Simulation summary

aqueous cleavage of the Si-O bond of Si(OH)3-OH by water (helped by F⁻), with 3 extra explicit water molecules and 1 M etchant, via an associative route | PBE0-D3(BJ)/SMD//B3LYP-D4 (remark: this method missed its lab check; the change with temperature is unreliable) | log10 of the Eyring rate constant per bond (s⁻¹) at 80 °C and 1 M etchant -0.5
cubic titanium(IV) carbide (TiC) (Fm-3m), Li-for-Ti substitution (Li_Ti) | optB86b-vdW on r2SCAN geometries (remark: not checked against measurements) | Li impurity formation energy, referenced to bulk Li and bulk Ti 5.99 eV
ZrSiO4 (I41/amd), F on O's site, net spin 1 μB at charge 0 and 0 μB at charge -1, in a metastable form at charge 0 | r2SCAN + one-dimensional multiphonon theory with HSE06 coupling (remark: one charge is never the lowest (negative U); near or past the s-wave limit, so it only shows fast capture; such values missed their lab check badly, and real capture can be far faster) | direct nonradiative multiphonon electron capture cross section at room temperature, initial charge state 0 1.8e-14 cm²
otherwise clean GaP(110), reaction Ga(CH3)2* → GaCH3* + CH3* (decomposition of an adsorbed fragment; the group's CH3 moves to a surface Ga atom that is bonded to its site, and its Ga atom bonds to a surface Ga atom that is bonded to its site) at two bonded surface atoms (Ga-CH3 and P-Ga(CH3)2), periodic cell with a 1.25 nm² cross section | r2SCAN+rVV10 | outward dipole moment of the cell at the transition state relative to the unreacted surface 0.09 e Å | change in the cell's outward dipole with the products adsorbed, from the surface before the step -0.01 e Å
amorphous GaZnO_x (Ga/Zn = 1/1), O atom (neighbours Ga at 1.91 Å (which has 4 O), Ga at 1.92 Å (4 O), Ga at 1.98 Å (4 O); 2.19 Å from the defect) at an O vacancy (charge +2; the missing O was bonded to 3 Ga; nearest metals Ga at 1.8 Å, Ga at 1.8 Å, Ga at 2.3 Å, Zn at 3.3 Å and Zn at 3.4 Å), broadening width 1 eV, energies corrected to reproduce the experimental peak in ZnO | r2SCAN with a full core hole (remark: such values missed their lab check; a learned potential made the glass; includes a lasting rearrangement of the glass) | oxygen K-edge XAS onset (0.25 Mb cross-section threshold) 532.86 eV | center of gravity of the O K-edge absorption from 528 to 548 eV 538.44 eV | location of the 1st of 2 maxima in the O K-edge absorption cross-section 534.3 eV | E_peak (O K-edge XAS, 2nd of 2 peaks) 536.6 eV
Si2N2O (Cmc21), B on Si's site next to P on Si's site, charge -1, spin 1/2, about C1 symmetry, nucleus: B with 1 O at 1.47 Å and 3 N at 1.57 to 1.59 Å, part of the defect, 3.03 Å from the atom with the most spin | r2SCAN on HSE06 geometries (remark: this charge is never the stable one) | CQ(¹¹B) -0.25 MHz | net spin within the atom's Voronoi cell 0.060 electrons
Se on Si's site near the interface of pseudomorphic Si0.75Ge0.25 on Si(001), 2.1 Å into the Si0.75Ge0.25 from interface 1, at a site bonded to 4 Si | HSE06 (remark: one site in one model; this method missed its lab check) | thermodynamic charge transition level ε(+2/+1) referenced to the Si0.75Ge0.25 valence band maximum 0.30 eV | conduction band minimum of Si0.75Ge0.25 minus the (+2/+1) charge transition level 0.61 eV | trap energy ET − EV for the +2/+1 transition, referenced to the Si valence band 0.56 eV | CTL (+2/+1) depth below the Si CBM 0.57 eV | thermodynamic charge transition level ε(+1/0) referenced to the Si0.75Ge0.25 valence band maximum 0.65 eV | conduction band minimum of Si0.75Ge0.25 minus the (+1/0) charge transition level 0.26 eV
interstitial O defect in the near-interface region of an amorphous Al2O3/bixbyite In2O3(001) stack, 7.5 Å into the bixbyite In2O3 from interface 1, bonded to 1 In + 2 O at charge +2, bonded to 4 In at charge -2, Fermi level at the VBM of bixbyite In2O3, against O2 molecules | HSE06 (remark: one site in one model; not checked against measurements) | formation energy of the defect with charge q = +1 0.63 eV | formation energy of the defect with charge q = 0 1.75 eV
amorphous InGaO_x (In/Ga = 3/1), O atom (bonded to 3 In at 2.11 to 2.17 Å), defect-free quenched configuration #6 | LAK on r2SCAN geometries (remark: such values missed their lab check; a learned potential made the glass) | C_Q(¹⁷O) 4.09 MHz
cubic tantalum(IV) carbide (TaC) (Fm-3m), P diffusing interstitially, lowest-energy state has P occupying a C site with that C displaced, P2 partial pressure 1 bar, assuming dilute solution and no compound | RPBE + harmonic transition-state theory on rescaled r2SCAN geometries and vibrations (remark: not checked against measurements; the small cell strains the interstitial, raising its energy; the small cell strains the saddle, raising its energy; reaching this path from the most stable site may cost more) | log₁₀ of the permeability Φ (atoms m⁻¹ s⁻¹) at 100 °C -103.1 | log₁₀ of the permeability Φ (atoms m⁻¹ s⁻¹) at 400 °C -49.4 | log₁₀ of the permeability Φ (atoms m⁻¹ s⁻¹) at 800 °C -24.5
a-HfO2 (6.7 OH/nm²), C atom (in a molecule with no bond to the surface; bonded to H, N and C; one of 2 alike) of intact adsorbed pyrrole, surface coverage 0.84 nm⁻² | HSE06 ΔSCF on r2SCAN+rVV10 geometries (remark: not checked against measurements; one small patch, and a learned potential made the glass) | core-level C 1s binding-energy shift (relative to C bonded to H, N and C in gaseous pyrrole) -0.84 eV
SiMe3(NMe2) adsorbed on α-cristobalite SiO2(101) with 4.9 Si-H per nm², intact molecule, surface coverage 0.61 nm^-2 | r2SCAN+rVV10 | closest nonbonded contact between adsorbate N and surface Si 3.42 Å
zinc-blende cadmium(II) telluride (F-43m), O-for-Te substitution (O_Te) | HSE06 | sole stable charge state 0.00 e
amorphous In-Ga oxide (In:Ga = 1:1), In atom (bonded to 6 O; 3.54 Å from the defect) at an O vacancy holding two H (charge +2; as one H on metal and a hydroxyl; the missing O was bonded to 2 In and 1 Ga; nearest metals Ga at 1.8 Å, In at 2.3 Å, In at 2.9 Å, In at 3.7 Å and Ga at 3.7 Å) | r²SCAN (remark: such values missed their lab check, which had only other elements; a learned potential made the glass) | nuclear quadrupole interaction constant C_Q(¹¹⁵In) 174 MHz | EFG asymmetry parameter η 0.51
gas-phase dissociative ionization e⁻ + W(NtBu)2(NMe2)2 → W(NtBu)2(NMe2) + NMe2⁺ (rearranged) + 2 e⁻ | r2SCAN-D4//ωB97X-D3(BJ) (remark: not checked against measurements) | thermochemical threshold at 0 K 9.52 eV
gas-phase protolysis Ti(CH3)2Cp2 + CH3OH → Ti(CH3O)(CH3)2Cp + CpH | transition-state theory with Eckart tunneling on PW6B95-D3(BJ)//ωB97X-D3(BJ) (remark: the same calculation in ωB97M-V missed its lab check on rates; part of the path wasn't followed, so the barrier may be higher) | base-10 logarithm of the limiting high-pressure rate constant k∞ in cm³ molecule⁻¹ s⁻¹ at 100 °C -26.7 | base-10 logarithm of the limiting high-pressure rate constant k∞ in cm³ molecule⁻¹ s⁻¹ at 200 °C -24.1 | base-10 logarithm of the limiting high-pressure rate constant k∞ in cm³ molecule⁻¹ s⁻¹ at 300 °C -22.4 | base-10 logarithm of the limiting high-pressure rate constant k∞ in cm³ molecule⁻¹ s⁻¹ at 400 °C -21.1
reaction Ir(acac)3* → Ir(acac)2* + acac* on Ir(211) predosed with 1.1 acac per nm², 1.82 nm² cell, acac: acetylacetonate | r2SCAN+rVV10//rev-vdW-DF2 (remark: the same calculation in rev-vdW-DF2 missed its lab check on clean surfaces' barriers; DFT didn't follow the whole path; the clean surface's value is doubtful; it binds differently on the clean surface) | ΔEa,app (covered − clean), with gas-phase reference states 0.65 eV
otherwise clean In0.25Ga0.75N(10-10) surface, reaction NH3(g) + CH3* → NH2* + CH4(g) (exchange with a surface group; the molecule's H atom bonds to the surface group's C atom, and the rest of the molecule stays on the surface) at a surface Ga atom, with an H-terminated N neighbour, 1.39 nm² supercell | RPBE//r2SCAN+rVV10 (remark: not checked against measurements; a higher saddle may lie on the way; one random arrangement of the alloy; the barrier may be largely the molecule's release from another site; the saddle covers only a later part of the step; the saddle covers only part of the step) | activation energy of the reverse reaction starting from the adsorbed products 0.81 eV
(0001)-oriented wurtzite ZnO between shorted (111)-oriented copper electrodes, tFE = 8 cation layers, Cu (FCC) strained to match the FE, single domain, abrupt metal/FE interfaces | r2SCAN+rVV10 (remark: this method missed its lab check; sensitive to the k-mesh; a band edge is near the Fermi level in r2SCAN+rVV10, so carriers may spill into the film; includes any change in the interface's bonding) | ΔφBn on switching P from pointing toward the electrode to pointing away from it -0.56 eV | effective screening length λ -0.028 Å
HfF4 (100), reaction Hf(OH)2* + 2 F* → Hf vacancy + HfF2(OH)2(g) at a top Hf atom (originally bonded to 6 F), lateral cell area of 1.52 nm² | ωB97M-V//r2SCAN+rVV10 (remark: not checked against measurements) | E_des of the etch product 4.21 eV
ferroelectric LiTaO3 (R3c), P on O's site, with the pure elements as reservoirs | HSE06 (remark: an unsure finite-size correction; not checked against measurements) | formation energy with the Fermi level at midgap 2.11 eV
a free-standing (110) film of 6 cation layers cut from rutile (P42/mnm) TiO2, 2×1 cell, bare, doped with 1 Ce for Ti per 38 Å² cell, dopants in the second cation layer | r2SCAN+rVV10 (remark: not checked against measurements; the k-mesh can miss a band edge) | dopant-side surface ionization potential 7.99 eV | IP (far surface) 7.61 eV | dopant-side electron affinity 5.84 eV | electron affinity (EA) at the face farther from the dopants 5.45 eV | calculated energy gap (counting any surface states) 2.15 eV
a regular As-As bond near the interface of Al2O3 on As-terminated In0.5Ga0.5As(001), 1.2 Å into the In0.5Ga0.5As from interface 1, the upper As-terminated (001) face of In0.5Ga0.5As against Al2O3, total charge 0, reaction: among the atoms of As-As + NH3, a step that breaks As-Al, O-Al and N-H and forms As-H | r2SCAN+rVV10 + transition-state theory with a kT/h prefactor (remark: one path at one site in one model; a more direct path may be much lower; the products have a lower arrangement; not checked against measurements) | log10 of the ZPE-corrected reverse rate constant in s⁻¹ at 125 °C 1.1 | log10 of the ZPE-corrected reverse rate constant in s⁻¹ at 400 °C 6.1
wurtzite gallium mononitride (P63mc), B–Fe complex (B_Ga–Fe_Ga), charge -1, spin 2, about C1 symmetry, nucleus: Ga with 4 N at 1.92 to 1.96 Å, 3.18 Å from the atom with the most spin | HSE06 | ⁶⁹Ga quadrupole coupling constant -8.55 MHz | EFG asymmetry parameter η 0.37 | net spin within the atom's Voronoi cell 0.006 electrons | atomic s spin population ρs (PAW sphere) 0.002 electrons | atomic p spin population ρp (PAW sphere) 0.002 electrons | d-projected spin magnetization within the atom's PAW sphere 0.002 electrons